r²SCAN predicts that a recoiling S atom in WS2 (2H polytype, bonded to 3 W, 150-atom cell at 0 K, at r2SCAN+rVV10's lattice, kicked about 3° off [000-1], 128° from pointing at a bonded neighbour, on a line that passes 0.2 Å from the W atom 4.7 Å ahead, one trajectory after a recoil of 9.09 eV) (remark: not checked against measurements) has a total formation energy of the relaxed residual defects of 6.51 eV.
PBEsol on r2SCAN geometries gives the Se primary knock-on atom (PKA) in tungsten diselenide (2H stacking, PKA with 3 bonded W, 150-atom cell, 0 K, lattice from r2SCAN+rVV10, launched along [-0.11 -0.89 1 -0.55] (104° from a bonded neighbour), path 1.2 Å from the Se atom 4.9 Å in front, one trajectory with 11.9 eV recoil energy) (remark: not checked against measurements) a total formation energy of the relaxed residual defects of 6.24 eV.
RPBE on r2SCAN geometries predicts that the Sb primary knock-on atom (PKA) in aluminum antimonide (F-43m, #216) (single 17.2 eV recoil along [-0.2 -1 -0.57] in a 144-atom cell at 0 K, 4-fold Al coordination, launched 29° from the vector to a bonded neighbour, initial line of flight passing 1.3 Å from the Al atom 2.3 Å ahead) (remark: not checked against measurements) has a total formation energy of the relaxed residual defects of 3.88 eV.
r²SCAN predicts that the N primary knock-on atom (PKA) in disilicon dinitride oxide (sinoite lattice with c < b < a, 3-fold Si-coordinated site, cell size 200 atoms, temperature 0 K, [-0.17 1 -0.64] knock-on, 54° off the vector to a bonded neighbour, Si atom 1.0 Å ahead with a lateral offset of 1.4 Å, one simulation with 17.2 eV transferred to the struck atom) (remark: not checked against measurements) has a total formation energy of the relaxed residual defects of 7.34 eV.